DFT results

With LAK on r2SCAN geometries, we obtain for a Zn atom (bonded to 4 O at 1.89 to 2.03 Å) in low-density non-crystalline InGaZnO4 (mass density 5.53 g/cm³) (melt-quench model no. 3, without defects) (remark: such values missed their lab check; a learned potential made the glass) a quadrupole coupling C_Q of ⁶⁷Zn of -20.0 MHz.